Simulation summary

When MgZnO2 (R3m) is calculated with LDA, the formation energy is -2.34 eV/atom.

We ran MACE-MPA-0 (machine-learned potential) on NbWS<sub>4</sub> (Cm, monoclinic) (remark: doubtful: it includes the strain energy of another functional's geometry) and found that its formation energy is -0.90 eV/atom.

When LaPd<sub>2</sub>Sb<sub>2</sub> (P4/nmm, tetragonal) is calculated with PET-MAD-S 1.6 (machine-learned potential), the formation energy is -0.95 eV/atom.

When TaNbP<sub>2</sub> (Pmm2, orthorhombic) is calculated with MACE-MPA-0 (machine-learned potential), the formation energy is -0.92 eV/atom.

When Sc<sub>3</sub>BiO<sub>4</sub>Se<sub>2</sub> (Amm2, orthorhombic) is calculated with MACE-MPA-0 (machine-learned potential), the formation energy is -2.48 eV/atom.

We ran r²SCAN on a sheet of Hf3ZrSe8 and found that its formation energy is -1.55 eV/atom.

We ran PBEsol on Sc5InN6 (C2/m) and found that its formation energy is -1.70 eV/atom.

We ran r2SCAN+rVV10 on Mg<sub>4</sub>SeTe<sub>3</sub> (P3m1, trigonal) (remark: doubtful: it includes the strain energy of another functional's geometry) and found that its formation energy is -1.11 eV/atom.

We ran PET-MAD-S 1.6 (machine-learned potential) on Ga<sub>6</sub>P<sub>2</sub>As<sub>3</sub>Sb (Cm, monoclinic) and found that its formation energy is -0.39 eV/atom.

We ran r2SCAN+D3(BJ)-ATM on Hf<sub>2</sub>Te<sub>3</sub>S<sub>3</sub> (Pm, monoclinic) (remark: doubtful: it includes the strain energy of another functional's geometry) and found that its formation energy is -1.04 eV/atom.

When PdAuSn<sub>8</sub> (C222, orthorhombic) is calculated with PET-OMAD-S (machine-learned potential), the formation energy is -0.21 eV/atom.

When InGa<sub>2</sub>AlO<sub>6</sub> (Cm, monoclinic) is calculated with PBE (remark: doubtful: it includes the strain energy of another functional's geometry), the formation energy is -1.98 eV/atom.

We ran PBEsol+D3(BJ) on BiSbSeTe<sub>2</sub> (R3m, rhombohedral) (remark: doubtful: it includes the strain energy of another functional's geometry) and found that its formation energy is -0.21 eV/atom.

We ran PET-OMat-S (machine-learned potential) on Mg3La3Tl2Ga (P-6) and found that its formation energy is -0.41 eV/atom.

We ran r²SCAN on CaMg<sub>3</sub>F<sub>8</sub> (Pm-3m, cubic) and found that its formation energy is -3.81 eV/atom.

When Na<sub>2</sub>PdH<sub>4</sub> (I4/mmm, tetragonal) is calculated with PBE, the formation energy is -0.25 eV/atom.